First-principles data

Na2ZnSiO4 (Pc) | r2SCAN+rVV10 | bulk modulus 87 GPa
Ti2CuSi4 (Cmcm) | r2SCAN | magnetic moment 0.00 μB per atom
NbWSe4 (Pm) | r2SCAN+rVV10 | density 7.69 g/cm³ | energy above competing phases 15 meV/atom | cohesive energy 5.13 eV/atom | states at Fermi level 0.19 per eV per atom
cinnabar (HgS), antimony substitutional on sulfur (SbS) | the study of a defect (r2SCAN+rVV10, against HSE06's band edges) | defect's formation energy in mid-gap, under the growth that favours it 1.08 eV
Mg4AuHg3 (P4/mmm) | r2SCAN | formation energy -0.32 eV per atom
CsSmCdSe3 (Cmcm) | HSE06 (remark: 4f levels left out) | calculated least direct gap 3.04 eV | calculated band gap with spin-orbit coupling 2.92 eV; vs measured: band gap 2.47 eV (single crystal, (010) face)
Fe5B6 (Cmmm) | r2SCAN (remark: another defect is cheaper) | energy of the cheapest swap of two unlike atoms 3.76 eV
LaBi3Te6 (P21/m), (100) surface | r2SCAN | surface energy 0.25 J/m²
Hf3TaN2 (P21/m) | r2SCAN | volume 14.7 Å³ per atom
Sr3Rh4Sn4 (I-43m) | r2SCAN | magnetic moment 0.00 μB per atom
hexagonal LiI, (10-10) facet | r2SCAN+rVV10 | semilocal electron affinity 1.88 eV | semilocal ionisation energy 6.92 eV; vs measured: LiI (Fm-3m): electron affinity 1.4 eV, ionisation energy 7.3 eV (photoemission threshold)
La3Au4 (R-3), (41-50) facet | r2SCAN | work function 2.91 eV
CuNbTe2 (P2_1/m) | r2SCAN | volume 22.7 Å³ per atom
Li6Nb2O7 (P-1) | HSE06 | calculated least direct gap 1.45 eV
TiTaN2 (P4/mmm) | r2SCAN+rVV10 | formation energy -1.58 eV per atom
CsCl-type LiPd, (210) facet | r2SCAN | surface energy 1.20 J/m²
D8m W5Si3 | LDA | shear modulus 134 GPa | Young's modulus 350 GPa
Sr2ZnGe2O7 melilite | r2SCAN, Reuss's bound at 300 K | Reuss bulk modulus at 300 K by r2SCAN 82.6 GPa
Sc4TeS2 (Cmcm) | r2SCAN | magnetic moment 0.00 μB per atom
Rh2InTe (P2_1/c), (11-1) facet | r2SCAN | surface energy 1.00 J/m²
ordered In0.75Al0.25P (P-43m) | r2SCAN+rVV10 | elongation of the equilibrium shape 1 | flatness of the equilibrium shape 1 | share of the equilibrium shape on its main form of face 97 % | mean surface energy of the equilibrium shape 0.92 J/m² | formation energy of a 5 nm particle -0.254 eV per atom | sphericity of the equilibrium shape 0.914
Bi2SeS2 (R-3m) | the RPA on parting layers (on PBEsol's orbitals, with r2SCAN+D4's spacing and relaxation) | exfoliation energy by the RPA 17.0 meV/Å²
ordered CdTe0.5S0.5 (P3m1), (10-10) facet | r2SCAN+rVV10 | surface energy 0.35 J/m²
Ba2Zr3WF20 (P1) | r2SCAN | shear modulus 17 GPa | Young's modulus 44 GPa